At the ωB97M-V//ωB97X-D3(BJ) level, gaseous Si(NH3) (name: amminesilicon) shows a Si 3p contribution to the orbital from which the electron is removed in vertical ionisation of 98 % and an RMS radius of the orbital vacated by vertical ionization of 1.7 Å.

According to LAK ΔSCF on r²SCAN geometries, a metal with a share of the trapped electrons at interstitial H (charge -1; with two electrons trapped on metals) in amorphous In-Zn oxide (In:Zn = 1:3) (remark: not checked against measurements; a learned potential made the glass; without the cell's charged background, about 0.2 eV higher per unit of positive charge; most sites may ionize in a larger cell; some sites include a lasting rearrangement of the glass; most sites are probably less stable than at charge +1) has a ΔEB(In 3d) relative to the In average in the defect-free film (mean of 14 sites where the atom is In) of -0.51 eV, a minimum In 3d core-level shift (CLS) across 14 In sites, referenced to the mean In binding energy in the defect-free film of -0.90 eV, an In 3d binding energy minus its mean over In atoms in the defect-free film, highest of 14 sites where the atom in question is In of -0.20 eV, an In 3d BE shift vs. the defect-free film's In mean (average of the 4 sites with 3 O as bonded neighbors) of -0.62 eV, an In 3d BE shift vs. the defect-free film's In mean (average of the 8 sites with 4 O as bonded neighbors) of -0.49 eV and a ΔEB(Zn 2p) relative to the Zn average in the defect-free film (mean of 9 sites where the atom is Zn) of -0.40 eV.

According to GGA-PBEsol, the band of the bend of OH bonded to Si (mixed with the bend of CH bonded to two C and Ru; 2 modes per cell) at the reacting site after the step O-H* + Ru(EtCp)(dmpd) → O-Ru(EtCp)* + Hdmpd (dmpd = 2,4-dimethylpentadienyl) on α-cristobalite SiO2(101) with 4.9 single silanols per nm² (1.6 nm² cell) (remark: not checked against measurements; the product may have lower forms) has an infrared band strength per cell for out-of-plane polarisation of 36 km/mol.

At the r²SCAN level, a Sc–vacancy defect pair (Sc_Ga–V_Ga) in gallium mononitride (GaN) (overall spin moment 2 μB when the defect charge is -1, 1 μB when it is -2) shows a ΔQ in the one-dimensional configuration coordinate diagram (-1/-2) of 1.46 amu^½ Å and a maximum displacement of any atom between the q = -1 and q = -2 geometries of 0.10 Å.

According to PBE0-D3(BJ)/SMD//B3LYP-D4 with 12 explicit outer waters, the reaction [MoO(O2)2(H2O)2](aq) ⇌ [MoO(O2)2(OH)(H2O)]⁻(aq) + H⁺(aq) (ligand, in any protonation state: peroxide) (remark: the same calculation in ωB97M-V/SMD missed its lab check; the method's mean absolute error on like measurements is 2.2 log units) has a pK_a at 25 °C of 2.0.

At the r²SCAN level, antisite N on the Si sublattice in beta-trisilicon tetranitride (charge -3, C1 symmetry, local vibrational mode: the only one found about its light atoms, in a phonon gap) (remark: its lab check passed, but had no case like this; further local modes may be missing; may lie within the host's longitudinal optical band) shows a change in harmonic vibrational frequency on ¹⁵N labelling of the ¹⁴N atom of the defect of -5.8 cm⁻¹.

According to LAK on r²SCAN geometries, an O atom (bonded to 1 In, 1 Ga and 1 Zn; 2.80 Å from the defect) at an O vacancy holding one H (charge +1; as H on metal; the missing O was bonded to 2 In, 1 Ga and 1 Zn; nearest metals Ga at 1.8 Å, In at 2.1 Å, Zn at 2.5 Å, In at 2.5 Å and In at 3.6 Å) in amorphous oxide with a metal composition of In:Ga:Zn = 2:3:1 (remark: such values missed their lab check; a learned potential made the glass) has a ¹⁷O quadrupole coupling C_Q (eQV_zz/h) of 4.65 MHz.

According to HSE06 on r²SCAN geometries, an O atom (bonded to 2 Ga and 1 Zn; 2.94 Å from the defect) at an O vacancy holding two H (charge 0; as two H on metals; the missing O was bonded to 2 Ga and 1 Zn; nearest metals Ga at 1.7 Å, Zn at 1.9 Å, Ga at 2.9 Å, Zn at 3.4 Å and Zn at 3.6 Å) in a-Ga-Zn-O (cation ratio Ga:Zn = 1:5) (remark: such values missed their lab check; a learned potential made the glass; includes a lasting rearrangement of the glass) has a ¹⁷O quadrupole coupling C_Q (eQV_zz/h) of 5.16 MHz.

According to r²SCAN+rVV10//rev-vdW-DF2, the reaction 5 Al(C2H5)3(g) + 4 Ti(CH3)Cl3(g) → TiAl(s) + 4 Al(C2H5)2(CH3)(g) + 3 TiCl4(g) + 7/2 C2H4(g) + 7/2 C2H6(g) (remark: this method missed its lab check, putting depositions too far uphill) has an E_elec(products) − E_elec(reactants) of 0.04 eV, a free energy of reaction, ΔGr, at 200 °C and a partial pressure of 1 bar for each gas of -3.07 eV, a free energy of reaction, ΔGr, at 300 °C and a partial pressure of 1 bar for each gas of -3.69 eV and a free energy of reaction, ΔGr, at 400 °C and a partial pressure of 1 bar for each gas of -4.29 eV.

According to scalar-relativistic r²SCAN, an isolated pair of neutral Mn and As atoms (lowest electronic state found, classical scattering by the repulsive part of the potential, As striking Mn at rest, by laboratory energy) (remark: not checked against measurements) has a stopping cross section due to elastic nuclear collisions at 236 eV of 428 eV Å², a stopping cross section due to elastic nuclear collisions at 709 eV of 795 eV Å², a stopping cross section due to elastic nuclear collisions at 2364 eV of 1370 eV Å² and a stopping cross section due to elastic nuclear collisions at 7091 eV of 2070 eV Å².

According to r²SCAN, a Zn atom (bonded to 5 O; to 4 O without the defect; 3.79 Å from the defect) at an O vacancy (charge +2; the missing O was bonded to 1 In, 1 Ga and 1 Zn; nearest metals Zn at 1.7 Å, Ga at 2.0 Å, In at 2.3 Å, Ga at 2.6 Å and Ga at 2.8 Å) in amorphous oxide with a metal composition of In:Ga:Zn = 1:3:2 (remark: not checked against measurements; a learned potential made the glass; without the cell's charged background, about 0.2 eV higher per unit of positive charge; with the core hole its sign may differ) has an initial-state Zn 1s core-level shift (CLS) from the mean Zn binding energy in the defect-free film of -0.22 eV and a Zn 1s BE shift (initial state only, same atom, defective minus pristine) of 0.06 eV.

At the r²SCAN+rVV10 level, wurtzite-type AlN with yttrium on 25% of the cation sites, filling adjoining basal planes sequentially (fully relaxed Al36Y12N48 supercell) (remark: the cell is held, and may deform if free) shows a (Z*11 + Z*22)/2 of Y, mean, with axis 3 along c of 3.48 e, a mean BEC of Y along c of 2.46 e, a (Z*11 + Z*22)/2 of Al, mean, with axis 3 along c of 2.56 e, a mean BEC of Al along c of 2.83 e, a (Z*11 + Z*22)/2 of N, mean, with axis 3 along c of -2.79 e and a mean BEC of N along c of -2.74 e.

At the ωB97M-V//r²SCAN+rVV10 level, the reaction Zr* + F* + Al(CH3)3(g) → Zr(CH3)* + AlF(CH3)2(g) at the added Zr atom (originally bonded to 6 F) on (100) surface of β-ZrF4 with one ZrF4 unit added (periodic surface cell, 1.54 nm² in area) (remark: not checked against measurements) shows a ΔE of ligand uptake of 0.27 eV.

According to harmonic transition-state theory on RPBE//rev-vdW-DF2, the ligand dissociation step Al(L)Cl* → AlCl* + L* (L = N,N'-dimethylacetamidinate) on the Al/Rh-terminated RhAl(110) slab (Me-amd: N,N'-dimethylacetamidinate) has a log10(kf/s⁻¹) at 200 °C of 5.8, a log10(kf/s⁻¹) at 300 °C of 6.8, a log10(kf/s⁻¹) at 400 °C of 7.6 and a log10 of the reverse rate constant in s⁻¹ at 300 °C, per site at unit coverages of 9.7.

At the LC-ωPBE-D3(BJ)/SMD//B3LYP-D4 level, the aqueous cleavage of the Si-Si bond of Si(BH3⁻)(SiH3)(OH)-SiH3 (a cluster model of silicon with boron) by HF2⁻ (extra explicit H2O: 3, etchant: 1 mol/L, pathway: direct, no adduct) (remark: this method missed its lab check; the change with temperature is unreliable; continuum solvation is poor at so high a charge) shows a log10 of the per-bond transition state theory rate in s⁻¹ at 80 °C in 1 M etchant of -4.7.

According to B3LYP-D4/C-PCM with no outer waters, [Pd(C2H3N3)(OH)(H2O)2]⁺ dissolved in water (square planar, singlet, ligand bound by 1 ring N, protonated at ring N; ligand, in any protonation state: 1,2,4-triazole) has an O-H bond distance (most positive H) of 0.973 Å, a zero-point energy of 332.2 kJ/mol and a number of atoms directly bonded to the palladium atom of 4.

At the HSE06 on r²SCAN geometries level, a Zn atom (neighbours O at 1.92, 1.97, 2.04 and 2.05 Å; nearest metal Zn at 2.87 Å; 4.65 Å from the defect) at an O vacancy (charge +1; the missing O was bonded to 2 Ga and 2 Zn; nearest metals Zn at 1.7 Å, Ga at 1.8 Å, Ga at 2.2 Å, Zn at 2.9 Å and Ga at 3.6 Å) in amorphous Ga-Zn oxide (Ga:Zn = 1:2) (remark: not checked against measurements; a learned potential made the glass; the isotropic part lacks core polarization; this form is never the stable one in HSE06) shows a ⁶⁷Zn isotropic hyperfine parameter A_iso of 14.1 MHz, a principal ⁶⁷Zn HFCC (smallest in magnitude) of 13.5 MHz, a ⁶⁷Zn hyperfine coupling Ayy (intermediate-magnitude principal value) of 13.5 MHz and a principal ⁶⁷Zn HFCC (largest in magnitude) of 15.3 MHz.

According to r²SCAN on r²SCAN+rVV10 geometries, one Kr atom in a-Si2N2O (bottleneck in one amorphous cell, ringed by 6 Si, 2 N and 4 O atoms, centred 1.98 Å from the closest atom of the unperturbed matrix, shortest contact d(Kr–N) = 2.44 Å) (remark: not checked against measurements; a learned potential made the glass) has an activation energy of permeability (peak of the lowest-barrier path across the glass, gas-phase reference) of 5.39 eV and a migration energy Em (deepest site to the peak of the lowest-barrier path across the glass) of 5.37 eV.

At the transition-state theory on r²SCAN+rVV10 level, the reaction SiH3CH3(g) → SiH2CH3* + H* (dissociative adsorption) at the two atoms of one dimer (bare Si and bare Si) on bare Si(001)-2×1 surface with one Sb atom buried just below the reaction site (slab model with a 2.36 nm² lateral cell) (remark: this method missed its lab check on barriers) shows a log10 k (s⁻¹) for barrier crossing from the adsorbed state, 800 °C of 10.7 and a log10 k (s⁻¹) for barrier crossing from the adsorbed state, 1000 °C of 10.9.

According to r²SCAN+rVV10, a single adsorbed Al atom on Al(111) surface-alloyed with In to 25% of the top layer (remark: the added element's arrangement is assumed) has a shortest distance to an Al atom at the most stable adsorption site of 2.71 Å, an adatom z coordinate at its ground-state site, with the clean surface's topmost atom at z = 0 of 0.86 Å, a Bader charge at the lowest-energy site of 0.09 e and an absolute Hirshfeld spin moment of the adatom at its most stable site of 0.00 μ_B.

According to r²SCAN+rVV10, ZnEt2 adsorbed on a free monolayer of WSe2 (associative (non-dissociative) adsorption at 0.66 nm⁻²) has a total Bader charge summed over the adsorbate atoms, net of nuclear charge of -0.02 e and an adsorption-induced change in vacuum level, ΔE_vac of -0.03 eV.

At the r²SCAN level, an O atom (bonded to 3 In and 1 Zn; 2.21 Å from the defect) at an O vacancy (charge +2; the missing O was bonded to 3 In and 1 Ga; nearest metals Ga at 2.1 Å, In at 2.4 Å, In at 2.4 Å, In at 2.6 Å and In at 3.1 Å) in amorphous InGaZnO4 of low density (5.53 g/cm³) (remark: such values missed their lab check; a learned potential made the glass) shows a ¹⁷O quadrupole coupling C_Q (eQV_zz/h) of -2.39 MHz and a quadrupolar asymmetry parameter ηQ of 0.17.

According to HSE06 on r²SCAN+rVV10 geometries, wz-AlN:B,Lu with 8.33% B and 8.33% Lu as percentages of all cation sites (fully relaxed, one Al40B4Lu4N48 SQS, lowest unconstrained polarization switching pathway found for 48 f.u.) has a theoretical band gap (at the transition state) of 4.51 eV.

According to r²SCAN+rVV10//rev-vdW-DF2, MoO(CH3)F3 adsorbed on Mo(110) (remark: the same calculation in rev-vdW-DF2 missed its lab check; some starts fell apart, so it may be short-lived) has an energy of formation from Mo(s), CH4(g), HF(g), H2O(g) and H2(g) of -4.16 eV.